| Compound | Symmetry | System | Method | Remark | Result |
|---|---|---|---|---|---|
| clean (001) facet of m-WO3 | - | etch step CHF3(g) → CHF2 (on 1 O) + F (on 1 W) (CHF3 breaking its C-F bond), in-plane supercell area: 1.08 nm2 | r²SCAN+rVV10 | - | transition-state Bader charge of the reacting W atom 3.21 e; transition-state Bader charge of the reacting O atom -0.90 e; transition-state Bader charge of the reacting C atom 1.73 e; transition-state Bader charge of the reacting F atom -0.71 e |
| interfacial Zn in the Mo(110)/N-TiN(111) coincidence interface (N-terminated TiN) | - | solute coverage 1 atom per 0.98 nm², 14:13 coincidence cell, 0.8° rotation, TiN strained 0.2% and -2.7% | r2SCAN | this method missed its lab check; an idealized interface, with no sites tried inside the TiN; the fracture surfaces are metastable | solute-induced change in the work of separation per solute atom in the Rice-Wang model, solute on the Mo side after fracture (negative = embrittling) -1.28 eV; Δ(2γ_int), solute on the Mo fracture surface -0.21 J/m² |
| tetragonal Al3Ru2 | I4/mmm, tetragonal | bromine in an interstitial position, minimum-energy Br site, neighbors: 2 Al and 4 Ru, with Al dislodged from host lattice sites | r2SCAN | rough, from a coarse k-mesh | defect relaxation volume 29.1 Å^3 |
| SiO2/Si0.75Ge0.25(110) stack with the Si0.75Ge0.25 coherently strained to silicon | - | O atom (bonded to 1 B at 1.36 Å and 1 Si at 1.62 Å with an angle of 130°; bonded to the added B; 5.2 Å into the amorphous SiO2 from the interface) at a Si dangling bond (backed by three O) with B in place of the Si (charge 0; 4.1 Å into the amorphous SiO2 from the interface) in a stack | PBEsol ΔSCF on HSE06 geometries | atoms' shifts narrowly missed their lab check; one small model of the interface | O 1s chemical shift relative to the same atom in the absence of the defect 0.29 eV; contribution of initial-state effects to the oxygen 1s XPS shift compared with the same atom without the defect 0.17 eV; final-state term of ΔEB(O 1s) relative to the same atom in the defect-free model 0.12 eV |